Simulation summary

* Br2 O4 Pb1 Sn2 Te1 (Amm2, No. 38): r2SCAN meta-GGA (remark: doubtful: the cell and its end members may not have kept one structure) mixing energy relative to Pb₃TeO₄Br₂ and Sn₃TeO₄Br₂ in the Amm2 structure 6.377 meV per atom